| crystal | case | theory | Ca–O(carboxyl) Wiberg bond index | calcium–water Wiberg bond order (WBO) |
|---|---|---|---|---|
| aqueous-phase [Ca(C2H4NO2)(H2O)5]+ | pentagonal bipyramidal, singlet, ligand bound by 2 carboxyl O; ligand, in any protonation state: glycinate | ωB97M-V/SMD//B3LYP-D4 with no outer waters | 0.06 | 0.06 |